First-principles data

r2SCAN+rVV10 gives the band of the Si-O stretch of OH bonded to Si (mixed with the bend of OH bonded to Si; antisymmetric Si-O stretch of OH bonded to Si; 5 modes per cell) at the reacting site before the step Si-O-H* + HfCl4 → Si-O-HfCl3* + HCl (earlier: SiCl4 binds at O-H and loses Cl as HCl, then H2O replaces the grafted group's Cl with OH, releasing HCl (three times)) on hydroxylated (101) face of α-cristobalite SiO₂ with 4.9 OH nm⁻² present as single silanols (1.6 nm² surface cell) (remark: not checked against measurements) an IR intensity per cell from the dynamic dipole normal to the surface of 300 km/mol.